Computed values

With r2SCAN, we obtain for LaPt4In6 (space group I-42m) a plasma energy ħω_p of 2.77 eV, a Fermi-surface rms average of v<sub>F</sub> of 6.20 ×10⁵ m/s, a product of resistivity and mean free path of 40.2 ×10⁻¹⁶ Ω m², a plasma frequency along the direction where it is lowest of 2.21 eV, a largest principal plasma frequency of 3.01 eV and an electrical resistivity times electron mean free path (ρ·λ) for transport along the best axis of 34.7 ×10⁻¹⁶ Ω m². Calculations on Pd6CuSb2 (space group C2/m) with r2SCAN yield a plasma energy ħω_p of 5.34 eV, a Fermi-surface rms average of v<sub>F</sub> of 6.79 ×10⁵ m/s, a product of resistivity and mean free path of 12.1 ×10⁻¹⁶ Ω m², a plasma frequency along the direction where it is lowest of 4.51 eV, a largest principal plasma frequency of 6.28 eV and an electrical resistivity times electron mean free path (ρ·λ) for transport along the best axis of 9.43 ×10⁻¹⁶ Ω m². Calculations on ThSb (space group Pm-3m) with r2SCAN+rVV10 yield a plasma energy ħω_p of 3.72 eV, a Fermi-surface rms average of v<sub>F</sub> of 5.44 ×10⁵ m/s, a product of resistivity and mean free path of 20.2 ×10⁻¹⁶ Ω m² and a spin polarisation of the current of 17 %. Calculations on Ag<sub>6</sub>Zn<sub>3</sub>In (space group P2<sub>1</sub>/m, #11) with r2SCAN yield a plasma energy ħω_p of 7.51 eV, a Fermi-surface rms average of v<sub>F</sub> of 12.2 ×10⁵ m/s, a product of resistivity and mean free path of 11.1 ×10⁻¹⁶ Ω m², a plasma frequency along the direction where it is lowest of 6.85 eV, a largest principal plasma frequency of 7.86 eV and an electrical resistivity times electron mean free path (ρ·λ) for transport along the best axis of 10.1 ×10⁻¹⁶ Ω m².